Compound  System  Theory  Remark  Hf 4f7/2 core-level shift with respect to the substrate line [eV]
hydroxylated monoclinic HfO2(-111), with 2.3 terminal OH and 2.3 bridging OH per nm²  surface Hf atom (bonded to 6 O, and to O of the adsorbate; 1.6 Å below the adsorbate-free surface's top heavy atom) beside intact adsorbed benzaldehyde, coverage 0.76 per nm²  HSE06 ΔSCF on r2SCAN+rVV10 geometries  its lab check passed, but had no case like this; less sure for a transition metal in a compound  0.35